crystal; case; theory; remark; core-level Al 2p binding energy (from the Fermi level, calibrated to one measured line) [eV]
amorphous Al2O3 between TaN(001) electrodes; "Al atom (bonded to 4 O at 1.78 to 1.90 Å and 1 N at 1.95 Å; 2.4 Å into the amorphous Al2O3 from the electrode's outer plane) in a stack"; PBEsol ΔSCF on r2SCAN geometries; "atoms' shifts narrowly missed their lab check; one small model of the interface; the stack has a lower, rebuilt form; the oxide's binding energies are probably too high"; 75.79